Computed values

CdIn2GeN4 (space group I-42m); r²SCAN, without spin-orbit coupling, averaged at 300 K, over all directions; avg. mh* 0.94 mₑ